With PBEsol on r2SCAN geometries, we obtain for Ga substituted at the W position in non-crystalline W4N (arithmetic mean over sites) (remark: not checked against measurements; a learned potential made the glass; some hops end in hardly any well; sites were chosen for an easy hop of the host's atom) a vacancy exchange barrier with a neighboring W vacancy of 0.32 eV and an activation energy of the vacancy hop relative to that of W itself (difference in barriers minus vacancy binding) of -0.66 eV.

Calculations on Y substituted at the W position in non-crystalline W39Si23N38 (arithmetic mean over sites) with RPBE on r2SCAN geometries (remark: not checked against measurements; a learned potential made the glass; some hops don't start from their lowest state; sites were chosen for an easy hop of the host's atom) yield a vacancy exchange barrier with a neighboring W vacancy of 1.13 eV.